| crystal | system | theory | remark | result |
|---|---|---|---|---|
| gaseous PbF3 | name: lead trifluoride | ωB97M-V without VV10//ωB97X-D3(BJ) | not checked against measurements | α_iso (static, electronic) 6.50 Å^3 |
| wurtzite ZnO doped with 8.33% Be on the cation sites | (0001)-oriented film at +2% biaxial strain, single Zn44Be4O48 special quasirandom structure | DFT-LDA | not checked against measurements | c-axis longitudinal speed of sound under open-circuit conditions 6.41 km s⁻¹ |
| alpha-quartz silicon(IV) oxide | V_O-V_O complex, -1 charge state, S = 1/2, symmetry close to C2 | DD-PBE0 on HSE06 geometries | - | total spin-up minus spin-down population of the O atoms 0.24 electrons; total spin-up minus spin-down population of the Si atoms 0.76 electrons |
| Mo-terminated A15 Mo3Al(001) / 8.2 Cl atoms per nm² / AlMo2-terminated A15 Mo3Al(001) junction | written bottom/top, parallel close-packed rows | r²SCAN + Landauer transport | this method missed its lab check on sharp joins of pure metals; an idealized interface; it has moments that may be an artifact; a lower structure may exist | ASR (area-specific resistance) 3.42 fΩ m²; average electron reflection coefficient 65.9 %; Landauer conductance divided by cross-sectional area 0.1925 ×10¹⁵ S/m² |
| Sc_Al–Sc_Al pair at the 180° (10-10) domain wall in wurtzite AlN | inversion domain boundary of zigzag IDB* type, charge state 0, defect occupying (0.333, 0.667, 0) and (-0.333, 0.333, 0.5) in paraelectric-cell coordinates, wall area per defect 93 Å², wall advancing as a flat plane | LDA on r²SCAN+rVV10 geometries | not checked against measurements | largest overall uphill energy for the domain wall to get past the defect, easier of the two directions 3.094 eV; ΔE_barrier for the DW to pass the defect, overall, harder direction 3.096 eV; DW migration barrier, defect-free, same wall area 2.976 eV |
| the reactant complex of the gas-phase protolysis BCl3 + N2H4 → BCl2NHNH2 + HCl | singlet | r²SCAN-D4//ωB97X-D3(BJ) | not checked against measurements | enthalpy at 298 K with respect to the infinitely separated reactants -127.2 kJ/mol |
| Br-terminated Ge(001)-(2×1) | reaction H2(g) + Br* → H* + HBr(g) (exchange with a surface group; the two bonds swap partners) at a surface Ge atom, slab model with a 2.56 nm² lateral cell | rev-vdW-DF2//r²SCAN+rVV10 | not checked against measurements | activation barrier relative to the adsorbed state 1.75 eV; E_TS − E(separated reactants) 1.72 eV; E_a,rev (from adsorbed products) 1.17 eV |
| film of HfO2 on SiO2-covered Si(001) | Si atom (bonded to 3 O at 1.63 to 1.66 Å and 1 Si at 2.39 Å; 1.3 Å from the defect's centre; 2.5 Å into the amorphous SiO2 from the Si/SiO2 interface at the channel's lower face) at an O vacancy (charge 0; 2.2 Å into the amorphous SiO2 from the Si/SiO2 interface at the channel's lower face) in a stack | PBEsol ΔSCF on HSE06 geometries | atoms' shifts narrowly missed their lab check; one small model of the interface; the frozen core made Si's shifts 12% too large in test molecules; includes this model's interface dipole | binding-energy shift of the Si 2p photoemission line from its mean position in the defect-free Si interior 1.94 eV; initial-state (IS) core-level shift ΔE_IS of Si 2p, with the mean binding energy inside the defect-free silicon taken as zero 0.54 eV; final-state component of the Si 2p CLS (vs. defect-free Si interior average) 1.40 eV |